## amorphous InGaZnO_x (In/Ga/Zn molar ratio 3/1/2), O atom (bonded to 2 In and 2 Zn; 3.37 Å from the defect) (the higher in coupling of 2 such) at an O vacancy holding one H (charge +1; as H on metal; the missing O was bonded to 3 In; nearest metals In at 2.1 Å, In at 2.2 Å, In at 2.6 Å, Zn at 3.3 Å and Zn at 3.5 Å)
HSE06 on r2SCAN geometries results
remark: such values missed their lab check; a learned potential made the glass; the sign means little, as η is near 1
quadrupole coupling C_Q of ¹⁷O: -2.28 MHz

## amorphous InGaZnO_x (In/Ga/Zn molar ratio 2/2/1), O atom (bonded to 3 In and 1 Zn at 2.08 to 2.47 Å), no defects, quench #6
r²SCAN results
remark: such values missed their lab check; a learned potential made the glass
quadrupole coupling C_Q of ¹⁷O: 4.12 MHz
field-gradient asymmetry η: 0.20

## amorphous InGaZnO_x (In/Ga/Zn molar ratio 1/2/1), O atom (bonded to 1 In and 2 Ga; 3.81 Å from the defect) at interstitial H (charge +1; as a hydroxyl; nearest metals Zn at 2.5 Å, Zn at 2.5 Å, Zn at 2.5 Å, Ga at 3.2 Å and Ga at 3.2 Å)
r²SCAN results
remark: such values missed their lab check; a learned potential made the glass
quadrupole coupling C_Q of ¹⁷O: 5.60 MHz
field-gradient asymmetry η: 0.62

## low-density a-InGaZnO4 (ρ = 5.53 g/cm³), O atom (bonded to 2 In and 2 Zn at 2.02 to 2.22 Å), no defects, quench #6
HSE06 on r2SCAN geometries results
remark: such values missed their lab check; a learned potential made the glass
quadrupole coupling C_Q of ¹⁷O: 1.56 MHz

## In-Zn-O in the amorphous phase (In:Zn at. ratio 1:1), O atom (bonded to 1 In and 3 Zn; 3.06 Å from the defect) at interstitial H (charge +1; as a hydroxyl; nearest metals Zn at 2.5 Å, Zn at 2.6 Å, Zn at 2.6 Å, Zn at 2.7 Å and Zn at 2.7 Å)
HSE06 on r2SCAN geometries results
remark: such values missed their lab check; a learned potential made the glass; the structure isn't a minimum in HSE06; includes a lasting rearrangement of the glass
quadrupole coupling C_Q of ¹⁷O: 1.81 MHz

## Ga-Zn-O in the amorphous phase (Ga:Zn at. ratio 1:2), O atom (bonded to 4 Zn; 3.15 Å from the defect) at an O vacancy holding two H (charge +2; as one H on metal and a hydroxyl; the missing O was bonded to 2 Ga and 1 Zn; nearest metals Ga at 1.8 Å, Ga at 1.9 Å, Zn at 2.3 Å, Zn at 2.7 Å and Zn at 3.6 Å)
r²SCAN results
remark: such values missed their lab check; a learned potential made the glass
quadrupole coupling C_Q of ¹⁷O: -1.94 MHz
field-gradient asymmetry η: 0.66

## amorphous InGaZnO_x (In/Ga/Zn molar ratio 2/1/3), O atom (bonded to 2 In and 1 Ga at 1.93 to 2.19 Å), no defects, quench #2
r2SCAN with semicore states results
remark: such values missed their lab check; a learned potential made the glass
quadrupole coupling C_Q of ¹⁷O: 3.36 MHz

## amorphous In-Ga oxide (In:Ga = 1:2), O atom (bonded to 1 In and 2 Ga at 1.83 to 2.19 Å), defect-free, quenched sample 2
HSE06 on r2SCAN geometries results
remark: such values missed their lab check; a learned potential made the glass
quadrupole coupling C_Q of ¹⁷O: -5.06 MHz